Computed values

substrate-free HfO2 film with a thickness of 6 cation layers, cut parallel to the (010) plane of the polar Pca21 crystal, polar axis c, 2×1 cell, bare, doped with 1 Si for Hf per 53 Å² cell, dopants in the second cation layer at the face with the higher vacuum level before doping / one-shot HSE06 on r2SCAN+rVV10 orbitals and geometries (remark: not checked against measurements) / solution energy (taking up α-cristobalite and giving off monoclinic HfO2): 0.858 eV per Si
isolated slab with 6 metal-atom layers built from bulk antipolar Pbca ZrO2 in the (001) orientation, indexed on a 10.1 × 5.3 × 5.1 Å cell, bare, doped with 1 Si for Zr per 53 Å² cell, dopants in the outermost cation layer / r2SCAN+rVV10 (remark: not checked against measurements) / solution energy (taking up α-cristobalite and giving off monoclinic ZrO2): -0.251 eV per Si / change on doping in the vacuum-level step (face near the dopants minus far face): 0.29 eV
isolated slab of 6 cation layers cleaved from bulk rutile TiO2 (P42/mnm) along the (110) plane, 2×1 cell, bare, doped with 1 Si for Ti per 38 Å² cell, dopants in the second cation layer / r2SCAN on r2SCAN+rVV10 geometries (remark: not checked against measurements) / solution energy (taking up α-cristobalite and giving off rutile TiO2): 1.137 eV per Si / change on doping in the vacuum-level step (face near the dopants minus far face): 0.11 eV
isolated slab of 6 cation layers cleaved from bulk rutile GeO2 (P42/mnm) along the (110) plane, 2×1 cell, bare, doped with 1 Si for Ge per 36 Å² cell, dopants in the second cation layer / one-shot HSE06 on r2SCAN+rVV10 orbitals and geometries (remark: not checked against measurements) / solution energy (taking up α-cristobalite and giving off rutile GeO2): 0.796 eV per Si
substrate-free Hf0.5Zr0.5O2 film with a thickness of 6 cation layers, cut parallel to the (111) plane of the polar Pca21 crystal, polar axis c, Hf and Zr in alternate planes, with 1 × (OH⁻ added on the positive face and H⁺ added on the negative face), doped with 1 Si for Hf per 45 Å² cell, dopants in the outermost cation layer at the polarization's negative face / r2SCAN on r2SCAN+rVV10 geometries (remark: not checked against measurements; includes a lasting rearrangement of the host) / solution energy (taking up α-cristobalite and giving off monoclinic HfO2): 0.781 eV per Si